First-principles data

Li4(OH)3Br (P21/m, no. 11) by r2SCAN => enthalpy of formation -1.68 eV atom⁻¹
La3AgGeS7 (P63, no. 173) by r2SCAN => enthalpy of formation -1.77 eV atom⁻¹
monazite-type lanthanum arsenate (P21/c, no. 14) by r2SCAN => enthalpy of formation -2.61 eV atom⁻¹ [expt.: formation enthalpy = -1556.9 kJ/mol (298 K)]
RbTlO2 (R-3m, no. 166) by r2SCAN => enthalpy of formation -1.12 eV atom⁻¹